Simulation summary

Zr4AuGaN2 [P-6m2], neutral Ga-on-Zr antisite (site 1 of 2), 32-atom cell
functional: DFT (r2SCAN)
average outward displacement of the defect's nearest neighbors: 0.159 Å
largest displacement of a host atom: 0.276 Å

Al$_3$N$_2$As [P3m1], neutral nitrogen vacancy (VN) (site 1 of 4), cell size N$_{atoms}$ = 48
functional: DFT (r2SCAN)
average outward displacement of the defect's nearest neighbors: -0.119 Å
largest displacement of a host atom: 0.564 Å

In3Ga5Se6S2 [Pm], neutral Se vacancy (site 5 of 6), 32-atom cell
functional: r2SCAN+D3(BJ)
average outward displacement of the defect's nearest neighbors: -0.127 Å
largest displacement of a host atom: 0.529 Å

Cs$_2$PdHgBr$_6$ [I4/mmm], neutral palladium vacancy (VPd), cell size N$_{atoms}$ = 40
functional: DFT (r2SCAN)
average outward displacement of the defect's nearest neighbors: 0.635 Å
largest displacement of a host atom: 0.635 Å

Sr$_2$Ir$_4$GeSb$_3$ [P$\bar{4}$m2], neutral antimony vacancy (VSb) (4-fold site), cell size N$_{atoms}$ = 30
functional: DFT (r2SCAN)
average outward displacement of the defect's nearest neighbors: -0.777 Å
largest displacement of a host atom: 0.779 Å

K$_3$PdH$_5$ [P4/mbm], neutral hydrogen vacancy (VH) (1-fold site), cell size N$_{atoms}$ = 36
functional: hybrid DFT (HSE06)
average outward displacement of the defect's nearest neighbors: -0.001 Å
largest displacement of a host atom: 0.116 Å

RuNiCu [P3m1], neutral Ni vacancy, 27-atom cell
functional: DFT (r2SCAN)
average outward displacement of the defect's nearest neighbors: -0.021 Å
largest displacement of a host atom: 0.040 Å

Sn$_5$Si$_2$Ge$_7$ [R3m], neutral tin vacancy (VSn) (site 5 of 5), cell size N$_{atoms}$ = 42
functional: DFT (r2SCAN)
remark: doubtful: a label or description may not fit the structure that was computed
average outward displacement of the defect's nearest neighbors: -0.767 Å

Pb$_4$SnSTe$_4$ [C2/m], neutral tellurium vacancy (VTe) (next to 3 Pb and 3 Sn), cell size N$_{atoms}$ = 30
functional: DFT (r2SCAN)
average outward displacement of the defect's nearest neighbors: -0.146 Å
largest displacement of a host atom: 0.480 Å

RbAuI4O12 [P1], neutral O vacancy (site 3 of 6), 36-atom cell
functional: hybrid DFT (HSE06)
average outward displacement of the defect's nearest neighbors: -0.208 Å
largest displacement of a host atom: 0.386 Å

LaYZnAl [F$\bar{4}$3m], neutral aluminum-on-yttrium antisite (AlY), cell size N$_{atoms}$ = 32
functional: DFT (r2SCAN)
average outward displacement of the defect's nearest neighbors: -0.045 Å
largest displacement of a host atom: 0.159 Å

Sn$_2$BiSb$_3$Te$_8$ [Cm], neutral tellurium vacancy (VTe) (site 5 of 8), cell size N$_{atoms}$ = 42
functional: r2SCAN+rVV10
average outward displacement of the defect's nearest neighbors: -0.116 Å
largest displacement of a host atom: 0.228 Å

MgRh2NiN [P4/mmm], neutral Ni vacancy, 30-atom cell
functional: DFT (r2SCAN)
average outward displacement of the defect's nearest neighbors: 0.011 Å
largest displacement of a host atom: 0.035 Å

Hf$_3$Zr$_3$CN$_3$ [Cm], neutral nitrogen vacancy (VN) (site 1 of 3), cell size N$_{atoms}$ = 30
functional: DFT (r2SCAN)
average outward displacement of the defect's nearest neighbors: 0.057 Å
largest displacement of a host atom: 0.082 Å

AgCuSnTe$_3$ [P2$_1$/m], neutral tellurium-on-tin antisite (TeSn), cell size N$_{atoms}$ = 24
functional: DFT (r2SCAN)
average outward displacement of the defect's nearest neighbors: -0.020 Å
largest displacement of a host atom: 0.239 Å

CaIrGa3 [I4mm], neutral Ca-on-Ga antisite (8-fold site), 25-atom cell
functional: DFT-PBEsol
average outward displacement of the defect's nearest neighbors: 0.098 Å
largest displacement of a host atom: 0.248 Å